DFT results

Within r2SCAN, an ordered alloy with oxygen at a site fraction x = 1/8 on the nitrogen sublattice of aluminium nitride (P6_3mc, #186) (wurtzite-type Al8N7O, charge-neutral Cm cell, (10-10)[-12-10] shear with the remaining stresses relaxed to zero) (remark: the cell distorts with no load, and only one orientation of that was followed) is found to have a volumetric strain at a shear strain of 21% of -0.9 %, a volumetric strain at a shear strain of 22.6% of -1.3 % and a volumetric strain at a shear strain of 24.5% of -1.8 %.
an SnS-type monolayer of SnSiS2 (Si and S above, Sn and S below) (uniform polarization reversal at fixed lattice, s is the path length over all atoms) was studied in r2SCAN+rVV10 (remark: not checked against measurements), where its off-centre displacement of the metal atoms along the armchair axis at s = 2.71 Å equals -0.18 Å, its off-centre displacement of the metal atoms along the armchair axis at s = 3.26 Å equals -0.54 Å and its off-centre displacement of the metal atoms along the armchair axis at s = 3.61 Å equals -0.72 Å.
the polar Pca2₁ phase of ZrO2 doped with C on 1.56% of anion sites and compensated by vacancies on 1.56% of O sites (variable-cell relaxation to zero stress, Zr32CO62 supercell) was studied in r2SCAN+rVV10, where its volume per cation equals 34.05 Å3 and its mean anion polar displacement (fluorite reference) equals 0.247 Å.
Within r2SCAN, the P_{In}-P_{In} associate in indium monophosphide (charge +2, Cs symmetry, local vibrational mode: the 8th highest of 12 found about its light atoms, in a phonon gap) (remark: its lab check passed, but had no case like this; the defect has a further local mode, which wasn't calculated; further local modes may be missing; may depend on the cell's size and k-points) is found to have a mode frequency (harmonic) of 227 cm⁻¹.
Within r2SCAN, Mn solute at the Σ13 (31-40)/[0001] symmetrical tilt grain boundary of hcp Ru (0.83 nm² per solute atom) (remark: only its sign was checked against measurements; the host has moments that may be an artifact) is found to have a Rice-Wang embrittlement energy per solute atom, signed negative for embrittlers and positive for cohesion enhancers, solute at its lowest-energy site on either fracture surface of -0.59 eV and a segregation-induced change in ideal work of fracture per unit area, solute at its most stable site on either fracture surface of -0.11 J m-2.
Within r2SCAN on r2SCAN+rVV10 geometries, 2H-phase MoSe2 (P63/mmc) with 6.25% substitution of Cl for Se (dopant density 2.0×10²¹ cm⁻³) (bulk layered, fixed cell of the undoped crystal (r2SCAN+rVV10), periodic neutral dopants, 3m site, SOC excluded) (remark: not checked against measurements; another form is close in energy, and other methods may prefer it; the sampled k-points may miss some valleys) is found to have an εF − εc for the undoped host with a jellium background at matched electron concentration of 0.240 eV.
A C atom (bonded to H and 2 C, and to Zr of the surface) of intact adsorbed MgCp2 on surface-hydroxylated m-ZrO2(-111) (4.5 OH_br/nm²) (surface coverage 0.75 nm⁻²) was studied in r2SCAN+rVV10 (remark: partly dissociated, with a bond stretched by over 18%; a bond of the surface opens), where its length of the C–H bond equals 1.09 Å, its bond length d(C-C) equals 1.43 Å, its adsorbate–surface C–Zr bond length equals 2.68 Å and its z coordinate relative to the highest non-hydrogen atom of the slab without adsorbate equals 1.4 Å.
the gas-phase dissociative electron attachment e⁻ + TaO(OH)(OtBu)2 → TaO(OH)(OtBu) + OtBu⁻ was studied in ωB97M-V//ωB97X-D3(BJ) (remark: not checked against measurements), where its thermodynamic threshold (T = 0 K) equals 3.40 eV.
the reactant complex (RC) for the ligand-exchange reaction Nb(CH3)3F2 + Al(CH3)3 → Nb(CH3)4F + Al(CH3)2F in the gas phase (S = 0) was studied in ωB97X-D3(BJ), where its r_Al–F (bond formed during the reaction) equals 1.97 Å and its Mayer bond order of the Al–F bond formed in the reaction equals 0.30.
A suspended (111)-oriented film, 1.91 nm in thickness, of cubic tantalum(III) nitride (Fm-3m, #225) (15-layer slab, Ta-terminated on both sides) was studied in RPBE on rescaled r2SCAN geometries, where its density of states at the Fermi level equals 0.441 states/(eV atom).
the gas-phase protolysis Rh(acac)(cod) + CH3CH(CH3)OH → Rh(CH3CH(CH3)O)(cod) + Hacac (Hacac: acetylacetone (enol), acac: acetylacetonate, cod: 1,5-cyclooctadiene) was studied in collision-limit rate theory on r2SCAN-D4//ωB97X-D3(BJ) (remark: the same calculation in ωB97M-V missed its lab check on rates; no saddle was found, and the real rate may be far lower), where its base-10 logarithm of an upper limit to the limiting high-pressure rate constant k∞ in cm³ molecule⁻¹ s⁻¹ at 100 °C equals -25.5, its base-10 logarithm of an upper limit to the limiting high-pressure rate constant k∞ in cm³ molecule⁻¹ s⁻¹ at 200 °C equals -22.0, its base-10 logarithm of an upper limit to the limiting high-pressure rate constant k∞ in cm³ molecule⁻¹ s⁻¹ at 300 °C equals -19.7 and its base-10 logarithm of an upper limit to the limiting high-pressure rate constant k∞ in cm³ molecule⁻¹ s⁻¹ at 400 °C equals -18.1.
Within r2SCAN, amorphous gallium zinc oxide (5:1 Ga:Zn) with one O replaced by N (O site, first coordination shell in the undefected structure: 3 Ga at 1.84, 1.86, 2.01 Å) (remark: a learned potential made the glass; not checked against measurements, and a related check on crystals missed; one site in one model; may include the glass's own relaxation; includes a lasting rearrangement of the glass) is found to have a transition level (+1/-1) above Ev of 1.07 eV.